compound	symmetry	system	method	surface energy [J/m^2]
(001) LiGaGeO₄ surface	No. 74	-	DFT-r2SCAN	1.25
Ni5Cu2Sb	I4/mmm	(114) surface, no spin	r2SCAN+rVV10	1.95
(101̄0) DyMgPd surface	No. 189	-	DFT-r2SCAN	1.14
(122) Zr₁₂Tl₃Sn surface	No. 47	-	DFT-r2SCAN	1.59